DFT results

Si(100)-(2×1):H with one H on each dimer atom, etch step (*Si)2(*SiH)SiF + HF(g) + HF(g) → (*Si)(*SiH)SiF2 + *SiH + HF(g) (HF breaking the Si-Si back bond, with a second HF as the proton's relay), surface unit cell of 1.18 nm²
functional: RPBE//r²SCAN+rVV10
remark: r2SCAN+rVV10 missed its lab check on barriers
E$_a$ from the adsorbed state: 1.64 eV
transition state energy with respect to the separated reactants: 1.43 eV
energy barrier of the back reaction from an intermediate: 1.76 eV

α-cristobalite SiO2(101) with 4.9 single silanols per nm², reaction O-TaCl4* + BEt3 → O-TaEtCl3* + BEt2Cl (ligand swap with a co-reactant; following O-H* + TaCl5 → O-TaCl4* + HCl; the grafted Ta is bonded to one O and one OH of the surface), 1.63 nm² cell
functional: HSE06-D3(BJ)//r²SCAN+rVV10
remark: not checked against measurements; a higher saddle may lie on the way
E$_a$ from the adsorbed state: 1.13 eV
E$_{TS}$ relative to separated reactants: 0.51 eV
reverse barrier from the adsorbed products: 0.59 eV
overall barrier height, largest energy difference between any state and a later, higher one, counting desorption: 1.13 eV